{"formula": "GaAlO3", "sg": "R32", "xc": "DFT (r2SCAN)", "remark": "doubtful: it includes the strain energy of another functional's geometry", "ΔHf [eV/atom]": -2.7}
{"formula": "GeSiCSn", "sg": "R3m", "xc": "r2SCAN+rVV10", "ΔHf [eV/atom]": 0.5}
{"formula": "Tl3BiSe3", "sg": "R3m", "xc": "DFT-PBE", "ΔHf [eV/atom]": -0.3}
{"formula": "MgSnSTe", "sg": "P4/mmm", "xc": "MACE-MPA-0 (machine-learned potential)", "ΔHf [eV/atom]": -0.6}